Calculated properties

zinc-blende ZnS, Nb<sub>Zn</sub> defect, dopant-favourable growth limit, (Δμ_Nb, Δμ_Zn) = (-0.54, -0.09) eV with respect to the elements
functional: r²SCAN with HSE06 band edges
remark: not checked against measurements
formation energy at the VBM for charge state +2: -0.67 eV
formation energy at the VBM for charge state +1: 0.15 eV
formation energy at the VBM for charge state 0: 2.88 eV
formation energy at the VBM for charge state -1: 7.04 eV
formation energy (E<sub>F</sub> = E<sub>g</sub>/2): 1.84 eV

an O vacancy with added Cl near the interface of monoclinic HfO2(001) on amorphous SiO2, 0.2 Å into the monoclinic HfO2 from interface 1
functional: TASK
remark: one site in one model; a metastable level in HSE06; the defect moves or rebonds away from this site; includes a wider rearrangement of the stack; its depth differs with its charge; the same calculation in HSE06 missed its lab check
trap level E<sub>t</sub>(+1/0) above E<sub>V</sub> of monoclinic HfO<sub>2</sub>: 4.46 eV
trap level E<sub>t</sub>(0/-1) above E<sub>V</sub> of monoclinic HfO<sub>2</sub>: 3.60 eV

gallium phosphide, Te<sub>P</sub>–H<sub>i</sub> pair, q = +1, S = 1/2, approximate Cs symmetry
functional: DD-PBE0 on HSE06 geometries
remark: this charge is never the stable one
net spin magnetization summed over all Ga sites: 0.46 electrons
net spin magnetization summed over all H sites: 0.19 electrons
net spin magnetization summed over all P sites: 0.34 electrons
net spin magnetization summed over all Te sites: 0.01 electrons

clean, dimer-reconstructed Si<sub>0.5</sub>Ge<sub>0.5</sub>(100) with buckled dimers in a p(2×2) cell, etch step (*Ge)2(*SiF)GeF → (*Ge)2GeF2 + *Si (F moving from its neighbour; once the site has reacted with 1 F2), periodic slab with a lateral area of 1.22 nm²
functional: r²SCAN+rVV10
remark: this method missed its lab check on barriers; one random arrangement of the alloy
energy barrier: 2.45 eV
reverse barrier: 0.06 eV

BaTiO3 (P4mm), tetragonal perovskite structure, in shear on (011) along [100], other stresses relaxed
functional: DFT-r2SCAN
remark: in r2SCAN the structure is unstable, or nearly so, even before it's strained
strain energy at 1.4% shear strain: -1.7 meV per atom
strain energy at 1.92% shear strain: -1.1 meV per atom
strain energy at 2.4% shear strain: -0.3 meV per atom
strain energy at 3.5% shear strain: 2.0 meV per atom
strain energy at 7% shear strain: 16.8 meV per atom
strain energy at 10.5% shear strain: 41.7 meV per atom

SnO<sub>2</sub>:I (P42/mnm, 3.12% of the O sublattice, [I] = 1.7×10²¹ cm⁻³), neutral dopants repeated periodically, r2SCAN lattice constants of the undoped host, site symmetry m (C<sub>s</sub>), SOC neglected
functional: LAK on r²SCAN geometries
remark: not checked against measurements; the host is distorted throughout the cell; another form is close in energy, and other methods may prefer it
computed centre of gravity of the impurity band in the band gap above the top of the valence band: 0.40 eV
computed E<sub>min</sub> − E<sub>VBM</sub> for the impurity band in the gap: 0.25 eV
computed high-energy edge of the impurity band in the forbidden gap, measured from the top of the valence band: 0.55 eV
in-gap impurity band filling: 100 %
in-gap IB weight on I: 28 %
total projected weight of the in-gap impurity states on I's neighbors: 5 %

tantalum hemicarbide (P-3m1), Zn<sub>C</sub> defect
functional: optB86b-vdW on r²SCAN geometries
remark: not checked against measurements
heat of solution of zinc (references: bulk Zn, diamond-phase carbon): 6.01 eV

bare (110) surface of GaAs, etch step (*As)2(*AsF)GaF → the surface without it + GaF(g) (GaF leaving; once the site has reacted with 1 F2), periodic slab with a lateral area of 1.35 nm²
functional: r²SCAN+rVV10
remark: not checked against measurements; a spin crossing wasn't calculated; a structure isn't fully relaxed; it's only for a move to another site; the saddle may be that of another motion
energy barrier: 2.51 eV
reverse barrier from the adsorbed products: 0.96 eV

fluorinated rutile TiO<sub>2</sub>(110) (5.2 terminal F/nm², 5.2 bridging F/nm²), etch step *TiF2 + *O + HF(g) + H2O(g) → *TiF2-F + *O-H + H2O(g) (HF splitting its H-F bond over TiF2 and O, with H2O as the proton's relay), Ti–O = 1.86/1.90/1.90/2.02 Å and Ti–F = 1.97/1.97 Å for one Ti of the site before the step, 1.15 nm² supercell
functional: rev-vdW-DF2//r²SCAN+rVV10
remark: not checked against measurements; sensitive to the slab's thickness; the product is barely a minimum; the surface is metastable, as it has a lower form
ΔE from separated reactants to adsorbed products, prior to desorption: 0.03 eV

a-Si:H with 10 at.% H (H<sub>12</sub>Si<sub>108</sub> model), reaction Si-H + CH3OH → Si-OCH3 + H2 of one molecule with one Si-H bond, one 1.5 Å Si–H bond picked for a low transition state, attacked Si bonded to H at 1.50 Å and Si at 2.32, 2.36 and 2.37 Å, leaving H bonded to 1 Si
functional: transition-state theory on r²SCAN+rVV10
remark: not checked against measurements; a learned potential made the glass; other bonds change too; some cells of the glass have a lower form; no tunnelling or back reaction
common logarithm of the rate per bond in s⁻¹ at sorption equilibrium with 1 bar of gas at 400 °C: -4.8
common logarithm of the rate per bond in s⁻¹ at sorption equilibrium with 1 bar of gas at 900 °C: -0.7

otherwise H-covered diamond(110), reaction PH3(g) → PH2* + H* (dissociative adsorption) at two bonded surface atoms (bare C and bare C), 1.07 nm² cell
functional: r²SCAN+rVV10
remark: this method missed its lab check on barriers
barrier height referenced to the adsorbed state: 0.24 eV
ΔE‡ measured from the infinitely separated reactants: -0.02 eV
reverse barrier: 2.33 eV
overall energy barrier (largest rise from any state to a later one): 0.24 eV

hydroxylated α-Al<sub>2</sub>O<sub>3</sub>(0001) with a bridging OH density of 15.3 nm⁻², band of the skeletal bend at C bonded to three C and Ru (mixed with the C-C stretch of CH2 bonded to two C; rock of CH3 bonded to C; the higher in wavenumber of 2 such; one mode per cell) at the reacting site after the step O-H* + Ru(EtCp)2 → O-Ru(EtCp)* + EtCpH, lateral cell size 1.4 nm²
functional: rev-vdW-DF2
remark: not checked against measurements; the product may have lower forms
IR band intensity per simulation cell (electric field along the surface normal): 3.6 km/mol

Al(C<sub>2</sub>H<sub>5</sub>)(NH<sub>2</sub>)<sub>2</sub> + NH<sub>3</sub> → Al(NH<sub>2</sub>)<sub>3</sub> + C<sub>2</sub>H<sub>6</sub> (gas-phase protonolysis)
functional: r²SCAN-D4//ωB97X-D3(BJ)
remark: the same calculation in ωB97M-V missed its lab check on activation energies
activation enthalpy at 298 K relative to the separated reactants on the singlet surface: 23.1 kJ/mol

Ta<sub>2</sub>O<sub>5</sub> (amorphous), reaction Ta-O + HBr → Ta-Br + H-O of one molecule with one Ta-O bond, single 2.01 Å bond picked for low TS energy, attacked Ta 5-fold coordinated by O, leaving O 3-fold coordinated by Ta with its other bonds at 100° and 141° to this one
functional: r²SCAN+rVV10
remark: a learned potential made the glass; the attacked bond doesn't fully break
zero-point energy (ZPE) contribution to the transition state energy, referenced to the isolated molecule and the empty glass: 0.02 eV
zero-point vibrational energy correction to the reaction energy (isolated molecule and bare glass as reactants): 0.15 eV

amorphous MgSiO3, reaction Si-O + H2 → Si-H + H-O of one molecule with one Si-O bond, at one 1.63 Å bond picked as typical, with the attacked Si bonded to 4 O, and the leaving O to 1 Si and 2 Mg at angles of 117° and 125° to the bond
functional: r²SCAN+rVV10
remark: this method missed its lab check on reaction energies; a learned potential made the glass; other bonds change too; the search is unsure in glasses with a metal
G(products) − G(reactants) at 25 °C with each gas at 1 bar: 2.36 eV
G(products) − G(reactants) at 400 °C with each gas at 1 bar: 2.84 eV
G(products) − G(reactants) at 900 °C with each gas at 1 bar: 3.47 eV

hydroxylated (101) face of α-cristobalite SiO<sub>2</sub> with 4.9 OH nm⁻² present as single silanols, band of the O-H stretch of OH bonded to Ir and Si (one mode per cell) at the reacting site after the step O-H* + Ir(EtCp)(cod) → O-Ir(cod)* + EtCpH (cod = 1,5-cyclooctadiene), lateral cell size 1.6 nm²
functional: r²SCAN+rVV10
remark: not checked against measurements; the product may have lower forms
IR band intensity per simulation cell (electric field along the surface normal): 17 km/mol